First-principles data

When a surface Ti atom (bonded to 6 Si, and to N of the adsorbate; 0.1 Å below the adsorbate-free surface's top heavy atom) beside intact adsorbed N2 on TiSi2(001) (Strukturbericht C54, clean surface) (surface coverage 0.64 nm⁻²) is calculated with r2SCAN on r2SCAN+rVV10 geometries (remark: the thin slab distorts; the surface is metastable, as it has a lower form; a bond of the surface opens), the ground-state Bader charge of Ti is 1.33 e and the atoms-in-molecules (AIM) charge on Ti with the core vacancy present and its charge counted is 0.93 e.